DFT results

[PBEsol] CaNi4S6O2 (space group R-3m): magnetic moment per atom = 0.1 μB/atom
[G0W0+BSE] monoclinic K2NaH2F (space group Cm, monoclinic): ground-state direct-exciton binding energy = 1.249 eV, photon energy of the first optically allowed exciton resonance = 5.145 eV, index of refraction at 589 nm (excitons included) = 1.624
[MEAM (force field)] FeCoNi2 (space group P4/mmm), -1% biaxial strain in the (001) plane (remark: without LO-TO splitting): ω_max(Γ) = 310 cm-1
[HSEsol] cubic Hf2VPt (space group Fm-3m, cubic): calculated energy gap = 0.0 eV